Ag2ZnSe4 (I4_1/a), using the Ag2CdSe4 cell parameters by r²SCAN => density of states within about 0.4 eV of the Fermi energy 0.351 states/eV per atom
SrHg2Al2 (Fmmm) by GGA-PBEsol => density of states within about 0.4 eV of the Fermi energy 0.376 states/eV per atom, highest Γ-point phonon frequency of the simulation cell 248.4 cm-1
Y5Zn (P4/mmm) by HISS => density of states within about 0.4 eV of the Fermi energy 1.071 states/eV per atom
Ti6CuRu2Zn3 (Cmmm) by GGA-PBEsol => density of states within about 0.4 eV of the Fermi energy 0.725 states/eV per atom, modulus of rigidity (Hill average) 55.47 GPa, VRH Young's modulus 148.7 GPa, highest Γ-point phonon frequency of the simulation cell 291.1 cm-1, enthalpy of mixing ΔH_mix from the P4/mmm end members Ti2RuZn and Ti2CuZn -2.101 meV atom⁻¹, Poisson's ratio (Voigt–Reuss–Hill average) 0.341
Ir6Zn3ZrAl2 (Immm), -0.75% biaxial strain in the (100) plane by OFR2 => density of states within about 0.4 eV of the Fermi energy 0.236 states/eV per atom
Pt4S3Se2Te3 (P3m1) by r2SCAN+rVV10 (remark: doubtful) => density of states within about 0.4 eV of the Fermi energy 0.446 states/eV per atom
MgGdSc2Pt2 (C2/m) by HSE12s => density of states within about 0.4 eV of the Fermi energy 0.599 states/eV per atom, spin polarisation of the electronic states near the Fermi level -3.04 %, maximum spin magnetic moment on a single atom 7.224 μ_B
ordered NiAl1.5In0.5 (Pn-3m) by MS1 (remark: doubtful) => density of states within about 0.4 eV of the Fermi energy 0.385 states/eV per atom
InGaAl4N2As4 (Cm) by GGA-PBEsol (remark: doubtful: it relaxed to a cell whose proportions differ from the given one's by over 8%) => density of states within about 0.4 eV of the Fermi energy 0.091 states/eV per atom, enthalpy of mixing ΔH_mix from the P3m1 end members InAl2NAs2 and GaAl2NAs2 -5.227 meV atom⁻¹
Li2Ge4Sb5As (Cm) by r2SCAN-L => density of states within about 0.4 eV of the Fermi energy 0.123 states/eV per atom
Ni2AuZn (C2/m) by mBEEF => density of states within about 0.4 eV of the Fermi energy 0.623 states/eV per atom, spin polarisation of the electronic states near the Fermi level -60.30 %, maximum spin magnetic moment on a single atom 0.467 μ_B
Hg3Mn3Se4Te2 (P3m1) by GGA-PBEsol (remark: not the ground state) => density of states within about 0.4 eV of the Fermi energy 0.320 states/eV per atom, spin polarisation of the electronic states near the Fermi level -61.06 %, maximum spin magnetic moment on a single atom 4.326 μ_B